DFT results

1. Na3 O4 Pu1 (Fmmm, #69), neutral Na_i defect, simulation box of 32 atoms: PBEsol net spin magnetic moment per cell 13 μ_B, max. atomic spin moment ms 2.862 μ_B